DFT results

gaseous Mo(NtBu)Me2, name: (tert-butylimido)dimethylmolybdenum / ωB97X-D3(BJ) / Hirshfeld charge of the molybdenum atom 0.63 e / sum of Hirshfeld atomic charges over the N-t-Bu ligand -0.19 e / least positive Hirshfeld charge on one methyl ligand -0.24 e / most positive Hirshfeld partial charge among the CH3 ligands -0.20 e / Hirshfeld spin population on the Mo atom 1.97 / Hirshfeld ρ_spin(NtBu) -0.08
gaseous Mo(CO)5(PMe3)⁻, doublet, anion of: pentacarbonyl(trimethylphosphine)molybdenum / ωB97X-D3(BJ) (remark: more diffuse functions might bind the anion more; the ion is at best metastable) / Hirshfeld charge of the molybdenum atom 0.15 e / least positive Hirshfeld partial charge among the CO ligands -0.26 e / maximum Hirshfeld partial charge among the CO ligands -0.19 e / Hirshfeld charge on the trimethylphosphine ligand 0.08 e / Hirshfeld spin population on the Mo atom -0.04 / lowest CO ligand spin population (Hirshfeld) -0.01